Calculated properties

r2SCAN+U gives InMoO4 (P-3m1, No. 164) a m_e* in the ab plane of 3.0 m_e and an effective electron mass in the c direction of 10 m_e.
r2SCAN+rVV10 predicts that Sc3SBr4Cl3 (P3m1, No. 156) has a m_e* in the ab plane of 1.4 m_e.